{"compound": "the reaction Rh(CH2CHCHCH2)(Cp)* → Rh(CH2CHCHCH)(Cp)* + H* on Rh(111) precovered with 12.7 H per nm²", "system": "1.57 nm² cell", "method": "optB88-vdW//rev-vdW-DF2", "remark": "the same calculation in rev-vdW-DF2 missed its lab check on clean surfaces' barriers; it binds differently on the clean surface", "change in transition-state energy from the clean surface, with both energies relative to the gas [eV]": 1.33}
{"compound": "SiH3(NMe2) adsorbed on zinc-blende ZnS(110), with one H2S for each top Zn, a third of them split into SH and H", "system": "coverage 0.82 per nm², reacted: SiC2H10N (with H from the surface, unbound)", "method": "ωB97M-V//r2SCAN+rVV10", "remark": "not checked against measurements; the surface is metastable, as it has a lower form; other products may be lower", "energy of reactive adsorption from the gas phase, negative for exothermic adsorption [eV]": -0.92}
{"compound": "interstitial W in 42% H a-SiC:H", "system": "charge +1, Fermi level at the gap centre, ⟨lowest-energy site⟩ averaged over the simulation cells", "method": "r2SCAN+rVV10 on r2SCAN geometries", "remark": "not checked against measurements; the glass is a bond-switching model; an electronic state is unsure", "dissolution energy relative to bulk W [eV]": 4.09, "solution energy relative to a free tungsten atom [eV]": -4.27}
{"compound": "hydroxylated α-Al2O3(0001), with 15.3 bridging OH per nm²", "system": "surface O atom (bonded to 2 Al, and to Hf of the adsorbate; level with the adsorbate-free surface's top heavy atom; O-Al 1.83 to 1.91 Å, O-adsorbate Hf 1.92 Å) beside the adsorbed product of the step O-H* + O-HfCl3* → (O)2HfCl2* + HCl (earlier: HfCl4 binds at O-H and loses Cl as HCl), coverage 0.73 per nm²", "method": "PBEsol ΔSCF on r2SCAN+rVV10 geometries", "remark": "its lab check passed, but had no case like this; the product may have lower forms", "O 1s core ionization energy (relative to the vacuum level of the surface with no adsorbate, calibrated using one experimental peak) [eV]": 534.37, "O 1s relative binding energy (substrate line set to zero) [eV]": 0.03}